DFT results

formula; space group; system; functional; result; observed
YScAlInN4; Pmm2; -; PET-OMat-S (machine-learned potential); enthalpy of formation -1.1 eV atom⁻¹; -
sodium manganese dioxide (NaMnO2); P-1; neutral interstitial Li, 24-atom cell, from the pure elements; DFT-PBEsol; formation energy 1.3 eV; -
alpha-quartz silica; P3121; (0001)-oriented surface, 5.5 Å film; HSE06@PBE; ionization potential (IP) 9.6 eV; SiO2 (amorphous): ionisation energy 9.4 eV
SnSb2Se2Te2; R3m; nanosheet, 1 layer; DFT-HSE06; calculated minimum direct band gap 0.696 eV; -